| Compound | Case | Theory | Remark | Binding energy (positive if bound) relative to 2 separate atoms of interstitial F 3.7 Å into the amorphous Al2O3 (Fermi level at the VBM of amorphous InGaZn4O7) [eV] | Binding energy (positive if bound) relative to 2 separate atoms of interstitial F 3.7 Å into the amorphous Al2O3 (Fermi level at mid-gap of amorphous InGaZn4O7) [eV] | Binding energy (positive if bound) relative to 2 separate atoms of interstitial F 3.7 Å into the amorphous Al2O3 (Fermi level at the CBM of amorphous InGaZn4O7) [eV] |
|---|---|---|---|---|---|---|
| oxygen vacancy with 2 incorporated fluorine atoms near the interface of amorphous Al2O3 on amorphous InGaZn4O7 | 0.4 Å into the amorphous Al2O3 from interface 2 | HSE06 | one site in one model; a nearby site is lower; a lower state of another sort isn't counted; includes a wider rearrangement of the stack; an unsure charge correction; a lower structure may be missing; not checked against measurements | 1.11 | 3.04 | 3.04 |